Simulation summary

At the HSE06 level, the S–S complex (SO–SO) in α-quartz SiO₂ (P3₂21, #154) (charge +1, spin 1/2, about C2 symmetry, nucleus: Si with 3 O at 1.59 to 1.60 Å and 1 S at 2.15 Å, 2.15 Å from the atom with the most spin, mean of 2 alike) (remark: the isotropic part lacks core polarization) shows a weakest principal silicon-29 hyperfine coupling of 1.61 MHz, a ²⁹Si principal hyperfine coupling constant (intermediate in magnitude) of -1.63 MHz and a largest-magnitude principal value of the ²⁹Si hyperfine tensor of 2.01 MHz.
According to HSE06, Tc incorporated on the Si sublattice (TcSi) in 4H-SiC (P6₃mc, #186) (4H polytype, charge +1, spin 1, on the quasi-cubic site of Si, about C3v symmetry, nucleus: Si with 4 C at 1.87 to 1.91 Å, 3.09 Å from the atom with the most spin, mean of 3 alike) (remark: the isotropic part lacks core polarization) has a weakest principal silicon-29 hyperfine coupling of -20.0 MHz, a ²⁹Si principal hyperfine coupling constant (intermediate in magnitude) of -20.4 MHz and a largest-magnitude principal value of the ²⁹Si hyperfine tensor of -26.7 MHz.
According to HSE06, Bi on Si's site next to interstitial Si in diamond cubic Si (Fd-3m) (charge 0, spin 1/2, about Cs symmetry, nucleus: Si with 4 Si at 2.32 to 2.37 Å, 5.11 Å from the atom with the most spin, mean of 2 alike) (remark: the isotropic part lacks core polarization) has a weakest principal silicon-29 hyperfine coupling of -40.1 MHz, a ²⁹Si principal hyperfine coupling constant (intermediate in magnitude) of -40.3 MHz and a largest-magnitude principal value of the ²⁹Si hyperfine tensor of -49.3 MHz.